r²SCAN+rVV10 run on CH3CoNa3O7P2(001) surface (P21/m), 2 Na termination above O finished: outer atoms move out from slab middle (Na) = -0.63 Å
DFT (r2SCAN) run on Ti6In2O (C2/m), (110) surface, ending in TiIn over 2 Ti finished: outer atoms move out from slab middle (Ti) = -0.01 Å, outer atoms move out from slab middle (In) = 0.09 Å
DFT (r2SCAN) run on CaWO4 (P2/c), (010) surface, ending in 2 O over Ca finished: outer atoms move out from slab middle (O) = 0.05 Å
DFT (r2SCAN) run on fct CoPt(101) surface, CoPt termination above CoPt finished: outer atoms move out from slab middle (Co) = -0.09 Å, outer atoms move out from slab middle (Pt) = 0.00 Å
DFT (r2SCAN) run on BaGe5(011) surface (Imma), Ge termination above Ge and Ge finished: outer atoms move out from slab middle (Ge) = -0.54 Å
DFT (r2SCAN) run on YPd2Sn (Fm-3m), (110) surface, ending in YPd2Sn over YPd2Sn finished: outer atoms move out from slab middle (Y) = 0.23 Å, outer atoms move out from slab middle (Pd) = -0.13 Å, outer atoms move out from slab middle (Sn) = 0.02 Å
DFT (r2SCAN) run on CuV4O11(010) surface (Cm), CuV4O11 termination above CuV4O11 finished: outer atoms move out from slab middle (Cu) = -0.34 Å
DFT (r2SCAN) run on Nb3VO8(010) surface (Cm), Nb3VO8 termination above Nb3VO8 finished: outer atoms move out from slab middle (V) = -0.02 Å
DFT (r2SCAN) run on ordered CaSe0.5S0.5(10-17) surface (R-3m), half a layer of S termination above Ca finished: outer atoms move out from slab middle (S) = -0.01 Å
DFT (r2SCAN) run on Mo4CrSi3(101) surface (I4/mcm), Mo termination above Si finished: outer atoms move out from slab middle (Mo) = -0.29 Å
DFT (r2SCAN) run on Pt4B(0001) surface (R-3m), 2 Pt termination above B finished: outer atoms move out from slab middle (Pt) = 0.05 Å
DFT (r2SCAN) run on Ta2AuAl(101) surface (I4/mmm), half a layer of Au termination above Ta finished: outer atoms move out from slab middle (Au) = -0.22 Å
r²SCAN+rVV10 run on zinc indium selenide(100) surface (I-4), Se termination above Se and ZnIn2 finished: outer atoms move out from slab middle (Se) = 0.10 Å
DFT (r2SCAN) run on BaZnSbF(102) surface (P4/nmm), ZnF termination above Sb finished: outer atoms move out from slab middle (Zn) = -0.41 Å, outer atoms move out from slab middle (F) = -0.13 Å
DFT (r2SCAN) run on Ni2Pt3Zn(100) surface (P4/mmm), half a layer of Pt termination above Ni2Zn finished: outer atoms move out from slab middle (Pt) = -0.21 Å
r²SCAN+rVV10 run on GeTe2 (C2/c), (100) surface, ending in Te over Ge finished: outer atoms move out from slab middle (Te) = 0.10 Å
DFT (r2SCAN) run on PdPb2 (I4/mcm), (101) surface, ending in Pb over Pd finished: outer atoms move out from slab middle (Pb) = -0.12 Å
DFT (r2SCAN) run on SrPtAs(10-10) surface (P63/mmc), As (out of PtAs) termination above Pt (out of PtAs) and 2 Sr finished: outer atoms move out from slab middle (As) = -0.20 Å
DFT (r2SCAN) run on CaCu2P2(103) surface (I4/mmm), Cu termination above P finished: outer atoms move out from slab middle (Cu) = -0.42 Å
DFT (r2SCAN) run on B2 RhGa(111) surface (Pm-3m), half a layer of Rh termination above Ga finished: outer atoms move out from slab middle (Rh) = -0.32 Å
DFT (r2SCAN) run on rock-salt calcium oxide(210) surface, half a layer of CaO termination above CaO finished: outer atoms move out from slab middle (Ca) = -0.04 Å, outer atoms move out from slab middle (O) = -0.07 Å
DFT (r2SCAN) run on ScHf6N8(111) surface (Fm-3m), half a layer of Hf termination above 4 N finished: outer atoms move out from slab middle (Hf) = -0.22 Å
DFT (r2SCAN) run on La4O4Se3(100) surface (Amm2), half a layer of LaOSe termination above LaO finished: outer atoms move out from slab middle (La) = -0.38 Å, outer atoms move out from slab middle (O) = -0.33 Å, outer atoms move out from slab middle (Se) = -0.06 Å
r²SCAN+rVV10 run on SrPd2Bi2(101) surface (P4/nmm), PdBi termination above PdBi and Sr finished: outer atoms move out from slab middle (Bi) = 0.13 Å, outer atoms move out from slab middle (Pd) = -0.17 Å